Calculated properties

PBEsol gives Ru₇Pt₃ [#38] (-1.2% uniaxial strain along [001]) a V/N of 13.7 Å³/atom. PBE gives Ba2ScTaO6 [P4/mmm] a V/N of 14.4 Å³/atom. PBEsol gives LiCa3MgB3N6 [R-3m] (+3.6% biaxial strain in the (0001) plane) (remark: without LO-TO splitting) a maximum zone-center phonon frequency (no LO-TO splitting) of 1721 cm-1. r2SCAN gives B2 PtAl [#221] a V/N of 14.4 Å³/atom. PBEsol predicts that HfTaCN [#123] has a theoretical density of 14.33 g cm⁻³, a mean distance to the closest neighbouring atom of 2.229 angstrom, an a of 3.153 angstrom, a unit-cell parameter c of 4.492 angstrom and an avg. NN distance at the Ta site (6 neighbors) of 2.235 angstrom. LDA gives titanium orthosilicate [#65] (-1% biaxial strain in the (001) plane) a V/N of 8.8 Å³/atom. PBEsol predicts that TiPdPt2Si3Ge [Pm] (-2.25% uniaxial strain along [001]) has a maximum distance from Pd to its first-shell neighbors of 3.017 angstrom and an average transverse strain of 0.911 %. PBE predicts that wurtzite AlP [P63mc] has an elastic stiffness constant C33 of 169.0 GPa, an elastic stiffness constant C44 of 37.62 GPa, a Poisson's ratio (Voigt–Reuss–Hill average) of 0.267, an empirically estimated Vickers hardness of 6.895 GPa, a longitudinal wave speed cL in a polycrystal of 7.891 km/s and a transverse sound velocity vt of the polycrystalline aggregate of 4.449 km/s. In experiments on AlP (zincblende, F-43m), the Knoop hardness is 500 kgf/mm².